With HSE12s, we obtain for the tetragonal YNbO₄(101) surface (4.7 Å slab) (remark: doubtful: it includes the strain energy of another functional's geometry) a specific surface energy of 1.11 J/m2.
Calculations on the (010) surface of K2BC3N3 [Fdd2] (10.0 Å film) with LDA (remark: doubtful: it includes the strain energy of another functional's geometry) yield a specific surface energy of 0.26 J/m2.
With LDA, we obtain for the Y₃GeTe₂(100) surface [Immm, no. 71] (6.3 Å slab) (remark: doubtful: it includes the strain energy of another functional's geometry) a specific surface energy of 1.28 J/m2.
With r2SCAN, we obtain for the Ir₃RhCo₄(112̄0) surface [R3m, no. 160] (5.3 Å slab) a specific surface energy of 2.64 J/m2.
With r2SCAN+SOC, we obtain for the CaHgBr₂(112̄0) surface [R3̄m, no. 166] (8.3 Å slab) (remark: doubtful: it includes the strain energy of another functional's geometry) a specific surface energy of 0.19 J/m2.
Calculations on the (110) surface of Ti8Ir2Ga [C2/m] (12.3 Å film) with PET-OMAD-S (machine-learned potential) yield a specific surface energy of 2.15 J/m2.
Calculations on the (10-11) surface of Ni3Sn2 [R-3m] (17.6 Å film) with HSE06 (remark: doubtful: it includes the strain energy of another functional's geometry) yield a specific surface energy of 1.29 J/m2.
Calculations on the Nb₂Mo₃(101̄1) surface [R3̄m, no. 166] (11.2 Å slab) with LDA (remark: doubtful: it includes the strain energy of another functional's geometry) yield a specific surface energy of 3.41 J/m2.
With LDA, we obtain for the AuInSb(112̄0) surface [P3m1, no. 156] (12.2 Å slab) (remark: doubtful: it includes the strain energy of another functional's geometry) a specific surface energy of 0.85 J/m2.
Calculations on the CoPdSi₄(112̄0) surface [R3̄m, no. 166] (5.8 Å slab) with r2SCAN (remark: doubtful: the cell's symmetry or starting geometry may have kept it from a lower structure) yield a specific surface energy of 1.49 J/m2.
Calculations on the (100) surface of RbK2NbO4 [I-42m] (14.8 Å film) with SevenNet-l3i5 (machine-learned potential) yield a specific surface energy of 0.39 J/m2.
Calculations on the HfTiN₂(112̄0) surface [R3̄m, no. 166] (7.7 Å slab) with PET-OMAD-S (machine-learned potential) yield a specific surface energy of 2.85 J/m2.
Calculations on the RhPd₃(100) surface [I4/mmm, no. 139] (5.8 Å slab) with LDA (remark: doubtful: it includes the strain energy of another functional's geometry) yield a specific surface energy of 2.41 J/m2.
Calculations on the BaMnP(100) surface [P4/nmm, no. 129] (9.4 Å slab) with HSE03 (remark: doubtful: it includes the strain energy of another functional's geometry) yield a specific surface energy of 0.68 J/m2.
Calculations on the Cd₆SSe₄Te(100) surface [C2, no. 5] (6.5 Å slab) with PBEsol yield a specific surface energy of 0.36 J/m2.
Calculations on the Ti₆Ru₅Ir(001) surface [Immm, no. 71] (12.9 Å slab) with optB88-vdW (remark: doubtful: it includes the strain energy of another functional's geometry) yield a specific surface energy of 2.70 J/m2.
With r2SCAN, we obtain for the ErSF(100) surface [P4/nmm, no. 129] (3.7 Å slab) (remark: not the ground state) a specific surface energy of -0.07 J/m2.
With SevenNet-l3i5 (machine-learned potential), we obtain for the (100) surface of WRhPt [I4mm] (6.9 Å film) a specific surface energy of 2.36 J/m2.
Calculations on the SrIn₂I₄(100) surface [C2/m, no. 12] (12.2 Å slab) with PBEsol yield a specific surface energy of 0.06 J/m2.
Calculations on the rock-salt SnSe(110) surface [Fm3̄m, no. 225] (14.7 Å slab) with PBEsol yield a specific surface energy of 0.44 J/m2.
With MACE-MPA-0 (machine-learned potential), we obtain for the ZrGa₂Al(100) surface [I4̄m2, no. 119] (5.8 Å slab) a specific surface energy of 1.52 J/m2.
Calculations on the SrAg₃Ga₂(100) surface [C2/m, no. 12] (14.8 Å slab) with HSE06 (remark: doubtful: it includes the strain energy of another functional's geometry) yield a specific surface energy of 0.74 J/m2.
With PBEsol+SOC, we obtain for the YbMn₂Ge₂(100) surface [I4/mmm, no. 139] (7.8 Å slab) a specific surface energy of 1.73 J/m2.
Calculations on the NiCu₅Al₆(010) surface [Cmmm, no. 65] (18.5 Å slab) with MACE-MPA-0 (machine-learned potential) yield a specific surface energy of 0.93 J/m2.
Calculations on the (001) surface of Y2PtSi [P21/m] (7.3 Å film) with HSEsol+SOC (remark: doubtful: it includes the strain energy of another functional's geometry) yield a specific surface energy of 1.40 J/m2.
With PBEsol, we obtain for the (110) surface of PtNiGa [C2/m] (10.2 Å film) a specific surface energy of 2.06 J/m2.
Calculations on the BaCu₂Sb₂Se₆(010) surface [P1̄, no. 2] (13.6 Å slab) with LDA (remark: doubtful: it includes the strain energy of another functional's geometry) yield a specific surface energy of 0.16 J/m2.
Calculations on the ZrCuSi(001) surface [Pnma, no. 62] (3.6 Å slab) with r2SCAN yield a specific surface energy of 2.09 J/m2.
With r2SCAN+SOC, we obtain for the CdHg₂Zn₂S₅(112̄0) surface [R3m, no. 160] (8.0 Å slab) (remark: doubtful: it includes the strain energy of another functional's geometry) a specific surface energy of 0.30 J/m2.
Calculations on the (001) surface of Hf2Zr3N5 [I4/mmm] (11.3 Å film) with r2SCAN yield a specific surface energy of 1.64 J/m2.
With PBEsol, we obtain for the TiTaGe(001) surface [I4/mmm, no. 139] (21.2 Å slab) a specific surface energy of 1.60 J/m2.
With HSE06, we obtain for the (11-20) surface of Ti2InN [R-3m] (7.7 Å film) (remark: doubtful: it includes the strain energy of another functional's geometry) a specific surface energy of 1.76 J/m2.